1. clean TiN (100) facet, reaction [C2H3O2]* + MoCp2H2 → H* + [C2H3O2]MoH(C5H5)2* (MoCp2H2 = bis(cyclopentadienyl)dihydridomolybdenum) at a full inhibitor layer of acetic acid (bound by AcOH → C2H3O2* + ½ H2; 5.6 per nm²), surface cell area 1.78 nm²: optB88-vdW//r2SCAN+rVV10 (remark: not checked against measurements; a higher saddle may lie on the way; an unconfirmed saddle) energy of the transition state with respect to the separated reactants 2.58 eV, Ea from the adsorbed state 3.23 eV
2. B-doped Σ5 (210)[001] symmetric tilt grain boundary in fcc Rh, 1.24 solute atoms/nm²: r2SCAN (remark: this method missed its lab check) minimum segregation energy over all sites, relative to the most stable bulk Rh site (negative if bound) -1.20 eV
3. TiTaN2 (I41/amd), Li on Ta's site, an ordered alloy: r2SCAN (remark: not checked against measurements) dissolution energy of Li with elemental bulk Li and Ta as reference states -1.66 eV
4. rock-salt MgO with 4 Be for Mg in 16 formula units, one quasi-random cell, (111) film at 0% biaxial strain, space group P1: PBEsol (remark: not checked against measurements; for one orientation of the dopants) calculated band gap Eg 4.5 eV
5. aqueous-phase reaction between HF and SiCl(OSiH₃)₃ forming HCl and SiF(OSiH₃)₃, in pure water, 1 M undissociated molecules, continuum solvation only: LC-ωPBE-D3(BJ)/SMD//B3LYP-D4 (remark: checked against only a few measurements; the continuum hydrates HF too weakly) Gibbs free energy of reaction at 25 °C -37.8 kJ mol⁻¹
6. aqueous reaction SiH₃-OH + HF₂⁻ (Si–O bond scission), associative alternative to the lowest reaction path identified, at 1 M etchant with 3 more explicit waters: DLPNO-CCSD(T)/CBS//B3LYP-D4 plus ωB97M-V/SMD solvation (remark: this method missed its lab check; rough, as a constrained structure stands in for a saddle) Gibbs energy of activation at 25 °C taken as the largest increase from the reactants or any preceding minimum 66.8 kJ mol⁻¹
7. the gas-phase reaction AlH2(MeCp) → AlH(MeCp) + H: r2SCAN-D4//PBE0-D3(BJ) (remark: not checked against measurements) ΔrH(298 K) 319.2 kJ mol⁻¹
8. amorphous InGaZnO4 of low density (4.75 g/cm³), O atom (neighbours Zn at 1.86 Å (which has 3 O), Zn at 1.93 Å (4 O), In at 2.05 Å (5 O)), defect-free, quenched sample 1, 1 eV broadening, energy scale calibrated to ZnO's measured peak: r2SCAN with half a core hole (remark: not checked against measurements; a learned potential made the glass) cross section at the 1st of 3 maxima in the O K-edge NEXAFS spectrum 1.25 Mb, σ_peak (O K-edge, 2nd of 3 peaks) 0.86 Mb, absolute height of the 3rd of 3 oxygen K-edge absorption peaks 0.55 Mb
9. Hf₀.₅Zr₀.₅O₂:Ge (Pca2₁, Ge on 6.25% of cation sites), single-domain (001) epitaxial film at 0% in-plane biaxial strain, single Hf₁₅Zr₁₅Ge₂O₆₄ SQS, 1 ∥ long axis, 3 ∥ polarization defined relative to the fluorite phase: r2SCAN (remark: not checked against measurements) piezoelectric stress constant e33 -1.76 C/m2, piezoelectric stress constant e31 -2.85 C/m2, piezoelectric stress constant e32 -1.86 C/m2, piezoelectric stress constant e15 -0.54 C/m2, piezoelectric stress constant e24 0.77 C/m2
10. reaction ZrCpCl* → ZrCl* + (Cp)* on Si-terminated ZrSi2(021) (axes c < a < b): rev-vdW-DF2 (remark: DFT didn't follow the whole path) dTS(Zr-C), breaking bond 2.59 Å, ν‡ (magnitude of the imaginary frequency, fixed slab) 57 1/cm, net Bader charge on the adsorbate in the activated complex 0.48 e, zero-point energy contribution to the forward activation barrier -0.09 eV
11. alpha-Ga₂O₃, Au(Ga), using elemental reference phases for the atomic chemical potentials: r2SCAN with HSE06 band edges (remark: not checked against measurements) defect formation enthalpy with the Fermi energy at midgap 6.84 eV, favoured charge state with the Fermi energy at the middle of the band gap 1 e
12. the gas-phase dissociative electron attachment e⁻ + SiFBr → SiF⁻ + Br: ωB97M-V//ωB97X-D3(BJ) (remark: not checked against measurements) minimum energy thermochemically required for the reaction at 0 K 3.19 eV
13. aqueous cleavage of the Si-O bond of Si(OH)2-O in the ring Si(OH)2O(Si(OH)2O)3 (a cluster model of SiO2) by OH⁻, 3 added explicit waters, c(etchant) = 1 mol/L, along the associative path: ωB97M-V/SMD//B3LYP-D4 (remark: this method missed its lab check) ΔG(separated reactants → reactant complex) at 25 °C -50.5 kJ mol⁻¹, relative Gibbs energy of TS1 (Si-O bond forming and H transfer, 25 °C, separated reactants taken as zero) -5.9 kJ mol⁻¹, ΔG(INT) vs. separated reactants (adduct, 25 °C) -13.3 kJ mol⁻¹, ΔG_TS2 relative to the free reactants (Si-O breaking, T = 25 °C) 0.6 kJ mol⁻¹, Gibbs free energy change from the separated reactants to the product complex at 25 °C -35.5 kJ mol⁻¹
14. amorphous InGaZnO_x (In/Ga/Zn molar ratio 1/1/2), O atom (bonded to 2 Ga and 1 Zn; 1.94 Å from the defect) at interstitial H (charge -1; as a hydroxyl; nearest metals Zn at 2.4 Å, Ga at 2.6 Å, Ga at 2.7 Å, Zn at 3.0 Å and Ga at 3.0 Å): r2SCAN (remark: not checked against measurements; a learned potential made the glass; metals trap two of the electrons, and in HSE06 such forms are almost never as stable as charge +1; without the cell's charged background, about 0.2 eV higher per unit of positive charge; with the core hole its sign may differ) initial-state ΔBE(O 1s) vs. the O mean in the defect-free film -0.04 eV, initial-state oxygen 1s core-electron binding energy minus that of the same atom without the defect 0.20 eV
15. adlayer of CN on the Si termination of NbSi₂(101̄2), supercell area of 1.53 nm²: rev-vdW-DF2 (remark: the surface itself rearranges) φ (coverage 10.4 nm⁻²) 7.34 eV, average net Bader charge on each adsorbate at 10.4 nm^-2 -1.66 e
16. hydrogenated amorphous silicon carbonitride (SiCN:H) with 39% H (modelled as Si36N22C28H54), reaction Si-H + NH3 → Si-NH2 + H2 of one molecule with one Si-H bond, at one 1.5 Å bond picked for a low transition state, with the attacked Si bonded to 2 H, 1 N and 1 C, and the leaving H to 1 Si: r2SCAN+rVV10 (remark: barely checked against measurements; the glass is a bond-switching model; probably about 0.2 eV too low, to judge by coupled cluster on molecules; the highest of 2 saddles) ΔE‡ (relative to the separated gas molecule and glass) 0.84 eV, activation energy Ea from the lowest-energy pre-reaction state at the bond 1.24 eV
17. additional rhodium atom in the amorphous Si₃N₄ matrix, total cell charge 0, mean over cells of the lowest-energy site: r2SCAN (remark: a learned potential made the glass; the guest binds to a flaw of the glass in some cells) Bader charge of Rh -0.14 e, total spin moment of the cell 1 μ_B
18. otherwise clean Si(001)-2×1, with one P atom in the nearest like top site that isn't bonded to the site, reaction BH2* → BH* + H* (decomposition of an adsorbed fragment; the group's H moves to a surface Si atom that is three or more bonds from its site, and its B atom bonds to a surface Si atom that is two bonds from its site) at the two atoms of one dimer (Si-BH2 and Si-H), 2.36 nm² cell: transition-state theory on HSE06-D3(BJ)//r2SCAN+rVV10 (remark: r2SCAN+rVV10 missed its lab check on barriers; a bare dimer is flat rather than buckled in some state; its electronic state is in doubt; the surface rearranged as it relaxed) log10 of the rate constant in s⁻¹ at 400 °C -0.3, log10 of the rate constant in s⁻¹ at 600 °C 2.8, log10 of the rate constant in s⁻¹ at 800 °C 4.8, log10 of the rate constant in s⁻¹ at 1000 °C 6.2
19. α-ZrSi, r2SCAN-optimized geometry with lattice parameters b < c < a: r2SCAN + Boltzmann transport with a constant mean free path (remark: this method missed its lab check; a component's sign depends on the scattering that is assumed; the bands' parts of the mean Hall coefficient nearly cancel, so unequal scattering could change even its sign) ordinary low-field Hall coefficient RH for B ∥ a at 295 K (negative for electrons) -6.08 ×10⁻¹⁰ m³/C, ordinary RH at 295 K (H ∥ b, low-field limit, negative if electron-like) -21.6 ×10⁻¹⁰ m³/C, low-field ordinary Hall coeff. (295 K, B ∥ c, n-type negative) 0.614 ×10⁻¹⁰ m³/C, directional mean of the ordinary Hall coefficient for ωcτ ≪ 1 at 295 K (RH < 0 for electrons) -9.03 ×10⁻¹⁰ m³/C
20. Ta(CH₃O)(NH)* → Ta(CH₃O)N* + H* on the N-terminated ε-TaN(101̄1) surface: r2SCAN+rVV10//rev-vdW-DF2 (remark: this method puts whole depositions too far uphill) reaction energy with each species adsorbed separately -0.72 eV
21. arsenic-doped 4H-SiC (P6_3mc) containing 3.0×10²¹ cm⁻³ of substitutional As_Si (6.25% of that sublattice), neutral dopants periodically arranged on quasi-cubic sites (4 C neighbors, symmetry 3m), undoped lattice constants from r2SCAN, SOC omitted: r2SCAN (remark: the same calculation in HSE06 missed its lab check; another form is close in energy, and other methods may prefer it) calculated Eg(charged) − Eg(neutral) for the undoped host with as many extra electrons in jellium -0.027 eV, electron optical mass in the jellium-doped pure host at equal carrier density 0.508 m0, unscreened Drude plasma energy with the dopants replaced by jellium at the same free-electron density 2.87 eV
22. [Ni(NH₂OH)(H₂O)₅]²⁺(aq) ⇌ [Ni(NH₂O)(H₂O)₅]⁺(aq) + H⁺(aq), ligand, in any protonation state: hydroxylamine: ωB97M-V/SMD//B3LYP-D4 with no outer waters and a literature proton hydration energy (remark: this method missed its lab check; the method's mean absolute error on like measurements is 4.1 log units) negative base-10 logarithm of the acid dissociation constant at 25 °C 10.3, standard reaction Gibbs energy at 25 °C 58.6 kJ mol⁻¹
23. 4H-SiC, v(Si)-As(Si) associate, lowest-energy state along the hop path: HSE06 (remark: a rival form or path lies close; not checked against measurements) relaxation volume in charge state +1 with the Fermi level at the valence band maximum -6.7 Å^3, ΔV_rel (q = +1, EF = EC) -6.3 Å^3
24. amorphous InGaZnO_x (In/Ga/Zn molar ratio 1/4/1), In atom (bonded to 5 O; to 6 O without the defect; 2.88 Å from the defect) at interstitial H (charge -1; as H on metal; nearest metals In at 1.9 Å, In at 2.0 Å, Zn at 2.8 Å, In at 2.9 Å and Ga at 3.2 Å): LAK on r2SCAN geometries (remark: such values missed their lab check, which had only other elements; a learned potential made the glass; usually not the lowest form at this charge) nuclear quadrupole interaction constant C_Q(¹¹⁵In) -190 MHz
25. Ru(EtCp)2 adsorbed on Ru(0001) precovered with 5.0 H per nm², supercell area of 1.59 nm²: rev-vdW-DF2 (remark: this method missed its lab check on clean surfaces; the search may have missed a lower arrangement of the layer) adsorption energy, with more negative values meaning stronger binding -1.43 eV, weakening of adsorption relative to the clean surface (positive if weaker) 0.03 eV
26. HCO_ads on copper (111): rev-vdW-DF2 (remark: this method missed its lab check) energy of formation from CH₄(g), H₂O(g) and H₂(g) 2.50 eV
27. amorphous HfO2 with 6.7 OH per nm², full inhibitor layer of benzaldehyde (bound by benzaldehyde → benzaldehyde*), 1.19 nm² cell, 0.8 molecules per nm²: transition-state theory on ωB97M-V//r2SCAN+rVV10 (remark: r2SCAN+rVV10 missed its lab check on layers' densities and losses; one more molecule would fit; one patch of a glass that a learned potential made; this layer may not form) log10 k_des (k_des in s⁻¹) for desorption of the intact molecule at 150 °C 2.2, log10 k_des (k_des in s⁻¹) for desorption of the intact molecule at 250 °C 5.2, log10 k_des (k_des in s⁻¹) for desorption of the intact molecule at 350 °C 7.3, log10 k_des (k_des in s⁻¹) for desorption of the intact molecule at 450 °C 8.7
28. the reaction Mo((CH3)3CNH)(NH)* + H* → Mo(NH)* + (CH3)3CNH2* on Mo/N-terminated β-Mo2N(001): harmonic transition-state theory on RPBE//rev-vdW-DF2 (remark: only an estimate, as no saddle converged) log10 k_fwd (s⁻¹ per site, unit coverages) at 200 °C -12.7, log10 k_fwd (s⁻¹ per site, unit coverages) at 300 °C -8.2, log10 k_fwd (s⁻¹ per site, unit coverages) at 400 °C -5.0
29. reaction Mo((CH3)3CN)2(N(CH3)2)2* → Mo((CH3)3CN)2(N(CH3)2)* + N(CH3)2* on Mo(110) precovered with 9.1 H per nm², supercell area of 1.75 nm²: harmonic transition-state theory on rev-vdW-DF2 (remark: this method missed its lab check on clean surfaces' barriers; may be too fast, as any rise to the separated fragments isn't counted) 200 °C forward rate constant, log10(k/s⁻¹) 5.9, 300 °C forward rate constant, log10(k/s⁻¹) 7.2, 400 °C forward rate constant, log10(k/s⁻¹) 8.1, decadic logarithm of the reactive sticking coefficient at 300 °C in the absence of blocking by the layer 0.0
30. clean a-Al₂O₃ surface, aniline adsorbed, surface cell area 1.11 nm²: r2SCAN+rVV10 (remark: one patch of a glass that a learned potential made) d(N_ads–Al_surf), shortest 2.03 Å, maximum relative elongation of the molecule's N–C bonds on adsorption 4 %, Q_Bader(adsorbate) 0.03 e
31. gaseous AsCl2(OEt)⁻, doublet, anion of: dichloro(ethoxy)arsine: ωB97X-D3(BJ) zero-point vibrational energy (ZPVE) 1.966 eV
32. F on O's site in a stack of amorphous HfO2 between Pt(111) electrodes, 9.0 Å from the electrode's outer plane at interface 1, in the amorphous HfO2, at a site bonded to 4 Hf, 9.9×10¹³ per cm²: r2SCAN (remark: one site in one model; includes a wider rearrangement of the stack; not checked against measurements) defect formation energy at the electrode Fermi level, referenced to F₂ and O₂ molecules -0.99 eV